Crystal & Symmetry & Case & Functional & Remark & Result \\
\hline
Y$_3$Pd$_2$ intermetallic & P4/mbm, No. 127 & neutral yttrium interstitial, 30-atom cell & r²SCAN & doubtful: a label or description may not fit the structure that was computed & density of electronic states g(E) within roughly 0.4 eV on either side of the Fermi level 0.881 states/eV per atom \\
Au$_2$Cu intermetallic & I4/mmm, No. 139 & substitutional mercury impurity at the gold site, 1 in 18 & OFR2 & - & density of electronic states g(E) within roughly 0.4 eV on either side of the Fermi level 0.281 states/eV per atom \\
ZrTiTe$_4$ (zirconium titanium telluride) & P2/m, No. 10 & substitutional cobalt impurity at the titanium site, 1 in 4 & HSE06 & - & density of electronic states g(E) within roughly 0.4 eV on either side of the Fermi level 0.182 states/eV per atom \\
MnNi$_3$Zn$_2$ intermetallic & P4/mmm, No. 123 & substitutional indium impurity at the zinc site, 1 in 8 & PBEsol & - & density of electronic states g(E) within roughly 0.4 eV on either side of the Fermi level 0.580 states/eV per atom; spin polarization near E$_F$ -4.48 %; net spin magnetisation per cell 17 Bohr magnetons; maximum site-projected spin moment 3.332 Bohr magnetons \\
ZrNi$_2$Ge$_3$ (zirconium nickel germanide) & I4/mmm, No. 139 & - & HSE06 & - & density of electronic states g(E) within roughly 0.4 eV on either side of the Fermi level 0.276 states/eV per atom \\
Zr3TaSe8 & C2/m & - & r2SCAN+D3(BJ) & - & density of electronic states g(E) within roughly 0.4 eV on either side of the Fermi level 0.305 states/eV per atom \\
Hf4FeGa & P4/mcc & Al substituting for Ga, 1 in 4 & HSE06 & - & density of electronic states g(E) within roughly 0.4 eV on either side of the Fermi level 0.637 states/eV per atom \\
BaZnGa intermetallic & P$\bar{6}$m2, No. 187 & - & r²SCAN & - & density of electronic states g(E) within roughly 0.4 eV on either side of the Fermi level 0.762 states/eV per atom \\
Fe3Ir & Fm-3m & - & r²SCAN & - & density of electronic states g(E) within roughly 0.4 eV on either side of the Fermi level 0.443 states/eV per atom; spin polarization near E$_F$ -27.57 %; maximum site-projected spin moment 3.074 Bohr magnetons \\
Mg$_{15}$Bi intermetallic & P$\bar{6}$m2, No. 187 & - & SCAN & - & density of electronic states g(E) within roughly 0.4 eV on either side of the Fermi level 0.416 states/eV per atom \\
HfZrTa$_2$Se$_8$ (hafnium zirconium tantalum selenide) & - & neutral selenium monovacancy (next to 2 Hf and 1 Ta) in a sheet, 36-atom cell & r²SCAN & - & density of electronic states g(E) within roughly 0.4 eV on either side of the Fermi level 0.317 states/eV per atom \\
Ti2TaNbC4 & Pmm2 & P substituting for C (site 4 of 4), 1 in 16 & mBEEF & - & density of electronic states g(E) within roughly 0.4 eV on either side of the Fermi level 0.303 states/eV per atom \\
Ti$_2$PtPdGa$_2$ intermetallic & P$\bar{6}$m2, No. 187 & - & OFR2 & - & density of electronic states g(E) within roughly 0.4 eV on either side of the Fermi level 0.668 states/eV per atom \\
Ga$_4$N$_3$As & Cm, No. 8 & substitutional lead impurity at the gallium site (next to 3 N), 1 in 16 & r2SCAN+SOC & - & density of electronic states g(E) within roughly 0.4 eV on either side of the Fermi level 0.085 states/eV per atom \\
Au4In3Sn3Sb2 & Cm & neutral Au vacancy (next to 5 In and 3 Sb), 36-atom cell & PBEsol & - & density of electronic states g(E) within roughly 0.4 eV on either side of the Fermi level 0.423 states/eV per atom \\
La$_6$CoZn$_2$ intermetallic & P$\bar{6}$2m, No. 189 & - & optB88-vdW & - & density of electronic states g(E) within roughly 0.4 eV on either side of the Fermi level 1.281 states/eV per atom \\